Calculated properties

We ran vdW-DF2 on orthorhombic Pd(IO3)2 (Pbca) and found that its ΔHf is -0.39 eV per atom.